Compound & Case & Functional & Remark & Result \\
\hline
the reaction CCHCHCHC* → CHCHC* + CHC* on Al-terminated Al3Ti(110) & - & optB88-vdW//rev-vdW-DF2 & the same calculation in rev-vdW-DF2 missed its lab check & E$_{TS}$ − E$_{IS}$, with the adsorbed reactant as initial state 1.16 eV \\
the reaction N2H4* → NH2NH* + H* on Rh(111) precovered with 7.9 NH per nm² & 1.01 nm² cell & rev-vdW-DF2 & this method missed its lab check on clean surfaces' barriers; the layer rearranges into a higher form than its reference, and a lower one may exist & E$_{TS}$ − E$_{IS}$, with the adsorbed reactant as initial state 1.23 eV; E$_{a}$,rev (from separately adsorbed products) 0.50 eV; saddle-point energy with respect to the gaseous reactant 0.69 eV; ΔE$_{TS}$ relative to the clean surface (gas-phase reference for both) 1.42 eV \\
the reaction CNH* → CN* + H* on Si-terminated C54-TiSi2(111) & - & optB88-vdW//rev-vdW-DF2 & the same calculation in rev-vdW-DF2 missed its lab check; the surface itself rearranges & E$_{TS}$ − E$_{IS}$, with the adsorbed reactant as initial state 1.09 eV \\
CH$_{3}$N(CH$_{2}$)CHCHN(CH$_{2}$)CH$_{3}$* dissociation to CH$_{3}$N(CH$_{2}$)CHCHN(CH$_{2}$)CH$_{2}$* + H* on Ni-terminated δ-Ni$_{2}$Si(100) (cell axes ordered b < a < c) & - & r2SCAN+rVV10//rev-vdW-DF2 & the same calculation in rev-vdW-DF2 missed its lab check & E$_{TS}$ − E$_{IS}$, with the adsorbed reactant as initial state 1.17 eV \\
loss of one H atom from adsorbed CH$_{3}$C(C)C(CH)CH$_{3}$ to the Ru(10-11) surface, leaving CH$_{3}$C(C)C(C)CH$_{3}$* and H* & - & RPBE//rev-vdW-DF2 & - & E$_{TS}$ − E$_{IS}$, with the adsorbed reactant as initial state 0.40 eV \\
surface reaction Ta(NH)Br$_{2}$(a) → TaNBr$_{2}$(a) + H(a) on the N termination of ε-TaN(10-11) & - & r2SCAN+rVV10//rev-vdW-DF2 & the same calculation in rev-vdW-DF2 missed its lab check & E$_{TS}$ − E$_{IS}$, with the adsorbed reactant as initial state 1.06 eV \\
surface decomposition of HCN* to CH* + N* on the Si termination of tetragonal-phase MoSi$_{2}$(112) & - & optB88-vdW//rev-vdW-DF2 & the same calculation in rev-vdW-DF2 missed its lab check; the surface itself rearranges & E$_{TS}$ − E$_{IS}$, with the adsorbed reactant as initial state 1.02 eV; saddle-point energy with respect to the gaseous reactant -0.58 eV \\
scission of surface-bound Ti(NH2)I4 into surface-bound TiI4 and NH2 on the N/Ti termination of TiN(100) & - & r2SCAN+rVV10//rev-vdW-DF2 & the same calculation in rev-vdW-DF2 missed its lab check; the top lies below the separated reactants or products & E$_{TS}$ − E$_{IS}$, with the adsorbed reactant as initial state 1.09 eV \\
loss of one I atom from adsorbed MoO$_{2}$I$_{2}$ to the Mo(321) surface, leaving MoO$_{2}$I* and I* & - & optB88-vdW//rev-vdW-DF2 & the same calculation in rev-vdW-DF2 missed its lab check; it probably has a faster way to split & E$_{TS}$ − E$_{IS}$, with the adsorbed reactant as initial state 0.20 eV; saddle-point energy with respect to the gaseous reactant -6.70 eV \\
loss of one H atom from adsorbed CH$_{2}$CHCHC to the Ir(211) surface, leaving CHCHCHC* and H* & - & optB88-vdW//rev-vdW-DF2 & the same calculation in rev-vdW-DF2 missed its lab check & E$_{TS}$ − E$_{IS}$, with the adsorbed reactant as initial state 0.51 eV \\
decomposition of the PH adsorbate to H and P adatoms on aluminum-terminated RuAl(100) & - & optB88-vdW//rev-vdW-DF2 & the same calculation in rev-vdW-DF2 missed its lab check & E$_{TS}$ − E$_{IS}$, with the adsorbed reactant as initial state 0.10 eV \\
surface decomposition of W(OH)F$_{4}$* to WOF$_{4}$* + H* on the Si termination of tetragonal-phase WSi$_{2}$(112) & - & rev-vdW-DF2 & this method missed its lab check & E$_{TS}$ − E$_{IS}$, with the adsorbed reactant as initial state 1.42 eV \\
the reaction C2H5* → CH3CH* + H* on Si-terminated NiSi2(111) & - & optB88-vdW//rev-vdW-DF2 & the same calculation in rev-vdW-DF2 missed its lab check & E$_{TS}$ − E$_{IS}$, with the adsorbed reactant as initial state 1.85 eV \\
the reaction SiF2N(CH3)2* → SiFN(CH3)2* + F* on Si-terminated CoSi2(111) & - & rev-vdW-DF2 & this method missed its lab check & E$_{TS}$ − E$_{IS}$, with the adsorbed reactant as initial state 0.92 eV \\
CH$_{2}$OH(a) → HCHO(a) + H(a) on the Al-terminated (001) face of θ-CuAl$_{2}$ & - & r2SCAN+rVV10//rev-vdW-DF2 & the same calculation in rev-vdW-DF2 missed its lab check & E$_{TS}$ − E$_{IS}$, with the adsorbed reactant as initial state 0.49 eV \\
CHCHCHCHC(ads) → CHCHCHC(ads) + CH(ads) on TiSi(210) (Si termination, cell axes b < c < a) & - & optB88-vdW//rev-vdW-DF2 & the same calculation in rev-vdW-DF2 missed its lab check; the barrier may be too low, as DFT didn't follow the whole path & E$_{TS}$ − E$_{IS}$, with the adsorbed reactant as initial state 1.23 eV \\
SiF$_{2}$N(CH$_{3}$)$_{2}$(ads) → N(CH$_{3}$)$_{2}$(ads) + SiF$_{2}$(ads) on NbSi$_{2}$(10-12) with Si termination & - & rev-vdW-DF2 & this method missed its lab check & E$_{TS}$ − E$_{IS}$, with the adsorbed reactant as initial state 0.99 eV \\
surface reaction SiHF$_{2}$* → SiF$_{2}$* + H* on the Si-terminated MnP-type RhSi(011) surface (axes b < a < c) & - & rev-vdW-DF2 & this method missed its lab check & E$_{TS}$ − E$_{IS}$, with the adsorbed reactant as initial state 0.26 eV \\
reaction SiN(C(CH3)(NCH(CH3)2))(CH(CH3)2)* → iPr-amd* + Si* on Cu(111) & iPr-amd: N,N'-diisopropylacetamidinate & r2SCAN+rVV10//rev-vdW-DF2 & the same calculation in rev-vdW-DF2 missed its lab check & E$_{TS}$ − E$_{IS}$, with the adsorbed reactant as initial state 0.87 eV \\
CH$_{2}$CH* → CH$_{2}$* + CH* on Al/Rh-terminated RhAl(110) & - & RPBE//rev-vdW-DF2 & the saddle has no imaginary mode on a rigid slab & E$_{TS}$ − E$_{IS}$, with the adsorbed reactant as initial state 1.68 eV \\
the reaction AlH(CH3)2F* → Al(CH3)2F* + H* on Al/Ir-terminated IrAl(110) & - & r2SCAN+rVV10//rev-vdW-DF2 & the same calculation in rev-vdW-DF2 missed its lab check; a bond is so stretched that an adsorbate may be little more than its pieces & E$_{TS}$ − E$_{IS}$, with the adsorbed reactant as initial state 0.16 eV \\
SiF$_{2}$CH$_{3}$(ads) → CH$_{3}$(ads) + SiF$_{2}$(ads) on Mo$_{3}$Si(110) with Si termination & - & optB88-vdW//rev-vdW-DF2 & the same calculation in rev-vdW-DF2 missed its lab check & E$_{TS}$ − E$_{IS}$, with the adsorbed reactant as initial state 0.79 eV \\
CH$_{3}$N(CH)CH$_{2}$CH$_{2}$N(CH$_{3}$)CH$_{3}$(ads) → CH$_{3}$N(C)CH$_{2}$CH$_{2}$N(CH$_{3}$)CH$_{3}$(ads) + H(ads) on NiAl(110) with mixed Al/Ni termination & - & RPBE//rev-vdW-DF2 & - & E$_{TS}$ − E$_{IS}$, with the adsorbed reactant as initial state 0.54 eV \\
the reaction CHNH* → HCN* + H* on Co/Si-terminated CoSi(100) & - & r2SCAN+rVV10//rev-vdW-DF2 & the same calculation in rev-vdW-DF2 missed its lab check; the slab's lower magnetic state isn't used & E$_{TS}$ − E$_{IS}$, with the adsorbed reactant as initial state 1.62 eV \\
the reaction CH3NH* → CH2NH* + H* on Ni/Si-terminated NiSi(111) & - & r2SCAN+rVV10//rev-vdW-DF2 & the same calculation in rev-vdW-DF2 missed its lab check; the barrier may be too low, as DFT didn't follow the whole path & E$_{TS}$ − E$_{IS}$, with the adsorbed reactant as initial state 0.98 eV \\
WO((CH$_{3}$)$_{3}$CN)* → WO* + (CH$_{3}$)$_{3}$CN* on the W(110) surface & - & RPBE//rev-vdW-DF2 & an earlier saddle may be higher & E$_{TS}$ − E$_{IS}$, with the adsorbed reactant as initial state 1.19 eV \\
CH$_{3}$NC(CH$_{3}$)NCH* → CH$_{3}$NC(CH$_{3}$)N* + CH* on Ru/Si-terminated RuSi(110) with the CsCl structure & - & rev-vdW-DF2 & this method missed its lab check & E$_{TS}$ − E$_{IS}$, with the adsorbed reactant as initial state 0.95 eV \\
reaction Ti(CH3CH(CH2)CH3)Br3* → Ti(CH3C(CH2)CH3)Br3* + H* on Al-terminated γ-TiAl(110) & - & rev-vdW-DF2 & this method missed its lab check; further bonds break past the saddle & E$_{TS}$ − E$_{IS}$, with the adsorbed reactant as initial state 0.80 eV \\